First-principles data

unsupported (100) nanosheet comprising 6 cationic layers of m-HfO$_{2}$ (P21/c), 1 H$_{2}$O(ads) per side per cell, cell area 27 Å² by r²SCAN on r²SCAN+rVV10 geometries (remark: the same calculation in r2SCAN+rVV10 missed its lab check) → surface energy per unit area (mean of both faces, relative to the crystal and free H2O at 0 K) 0.81 J/m^2, E$_{ads}$ per H$_{2}$O on the clean slab (negative if exothermic) -1.954 eV
unsupported (111) nanosheet comprising 5 cationic layers of m-ZrO$_{2}$ (P21/c), 5 H$_{2}$O(ads) per side per cell, cell area 49 Å² by PBEsol on r²SCAN+rVV10 geometries (remark: the same calculation in r2SCAN+rVV10 missed its lab check) → surface energy per unit area (mean of both faces, relative to the crystal and free H2O at 0 K) -0.53 J/m^2, E$_{ads}$ per H$_{2}$O on the clean slab (negative if exothermic) -1.117 eV
free-standing (110) slab of polar orthorhombic (Pca21) Hf$_{0.5}$Zr$_{0.5}$O$_{2}$ with 8 cation layers, c-axis polarization, plane-by-plane Hf/Zr alternation, top and bottom each with 2 × (2 F in place of one O) per 37 Å² cell by one-shot HSE06 on r²SCAN+rVV10 orbitals and geometries (remark: not checked against measurements) → surface energy per unit area (mean of both faces, relative to the crystal and free HF and H2O at 0 K) -0.54 J/m^2, excess energy over the bulk monoclinic (P21/c) polymorph and free HF and H$_{2}$O molecules at 0 K -87.5 meV per cation, parent bulk phase energy with the monoclinic (P21/c) bulk set to zero 66.7 meV per cation, reaction energy relative to the bare film per O replaced by 2 F, consuming HF and releasing H$_{2}$O (negative if favorable) -2.446 eV, ΔIP vs. bare film (bulk VBM reference, mean of both surfaces) 3.49 eV
NiSi (Pnma), (101) surface, outer planes as cut: Ni/Ni/Si/Si at depths of 0.0/0.1/0.2/0.8 Å, axes: 5.2 × 3.4 × 5.6 Å by rev-vdW-DF2 (remark: not checked against measurements) → surface energy per unit area 2.07 J/m^2